- B2NP in P3m1: SCAN (remark: doubtful: it includes the strain energy of another functional's geometry) energy of formation -0.34 eV/atom
- Ta2AsP in Imm2: SevenNet-l3i5 (machine-learned potential) energy of formation -0.73 eV/atom
- VSSe in P63mc, two-dimensional (2D) nanosheet, 1L: PBE+D3(BJ) energy of formation -0.74 eV/atom
- WTiN2 in P-3m1: PET-OMat-S (machine-learned potential) energy of formation -0.93 eV/atom
- BaSrTi2O6 in Fm-3m: DFT-PBE (remark: doubtful: it includes the strain energy of another functional's geometry) energy of formation -3.26 eV/atom
- InGaAlSb2As in Pm: PET-OMat-S+D3(BJ) (machine-learned potential) energy of formation -0.09 eV/atom
- K2La2SiC3O12 in Pm: SevenNet-0 (machine-learned potential) energy of formation -2.27 eV/atom
- Cd3ZnTe2Se2 in Amm2: DFT-PBEsol energy of formation -0.46 eV/atom
- TaWSe4 in C2/m, two-dimensional (2D) nanosheet, 1L: MACE-MPA-0 (machine-learned potential) (remark: doubtful: it includes the strain energy of another functional's geometry) energy of formation -0.71 eV/atom
- PdAuSn8 in C222: PET-OMAD-S (machine-learned potential) energy of formation -0.21 eV/atom
- TiIrO4 in Cmmm: DFT-PBE (remark: doubtful: it includes the strain energy of another functional's geometry) energy of formation -1.87 eV/atom
- W2MoS5Se in Cm, two-dimensional (2D) nanosheet, 1L: DFT-PBE (remark: doubtful: it includes the strain energy of another functional's geometry) energy of formation -0.84 eV/atom
- Ga5AlAs6 in Cm: DFT-PBE energy of formation -0.37 eV/atom
- Cd2Zn8Te5SSe4 in Pm: DFT-PBEsol (remark: doubtful: it includes the strain energy of another functional's geometry) energy of formation -0.45 eV/atom
- NaFeAs in P4/nmm: SevenNet-l3i5 (machine-learned potential) energy of formation -0.32 eV/atom
- Pd4Si3Ge in R3: revPBE (remark: doubtful: it includes the strain energy of another functional's geometry) energy of formation -0.34 eV/atom
- BaCP2 in R-3m: DFT-PBEsol energy of formation -0.03 eV/atom
- WMoTe4 in C2/m: rev-vdW-DF2 energy of formation -0.16 eV/atom
- SnSb2Te4 in R-3m, two-dimensional (2D) nanosheet, 1L: vdW-DF2 (remark: doubtful: it includes the strain energy of another functional's geometry) energy of formation -0.09 eV/atom
- ZrSn3Se7S in Cm: r2SCAN+D3(BJ) energy of formation -0.70 eV/atom
- PbSnTe2 in P4/mmm: DFT (LDA) (remark: doubtful: it includes the strain energy of another functional's geometry) energy of formation -0.30 eV/atom
- Cd2MgSeTe2 in P3m1: AM05 (remark: doubtful: it includes the strain energy of another functional's geometry) energy of formation -0.61 eV/atom
- Mo4S5SeTe2 in Cm: MACE-MPA-0+D3(BJ) (machine-learned potential) energy of formation -0.74 eV/atom
- Sr3ZrHfSnO9 in Amm2: revPBE (remark: doubtful: it includes the strain energy of another functional's geometry) energy of formation -2.74 eV/atom
- RbNaLi2O2 in Pmn21: SevenNet-0 (machine-learned potential) energy of formation -1.40 eV/atom
- ZrV2O6H2 in P-3m1: DFT-PBEsol (remark: doubtful: it includes the strain energy of another functional's geometry) energy of formation -2.06 eV/atom
- Mg3ZnS2Se2 in Fmm2: PET-OMat-S+D3(BJ) (machine-learned potential) energy of formation -1.20 eV/atom
- TiO2-II in Pbcn: DFT-PBE (remark: doubtful: it includes the strain energy of another functional's geometry) energy of formation -3.00 eV/atom; vs experiment: TiO2 (phase not stated): formation enthalpy -939.7 kJ/mol (298.15 K)
- KBiF6 in P42/mcm: SCAN (remark: doubtful: it includes the strain energy of another functional's geometry) energy of formation -2.30 eV/atom
- SnSiO4 in Pmmm: DFT (r2SCAN) (remark: doubtful: it includes the strain energy of another functional's geometry) energy of formation -2.15 eV/atom
- Ca4F6BrCl in Pm: DFT-PBE (remark: doubtful: it includes the strain energy of another functional's geometry) energy of formation -3.46 eV/atom
- TiIrBr6 in C2/c: rev-vdW-DF2 energy of formation -1.00 eV/atom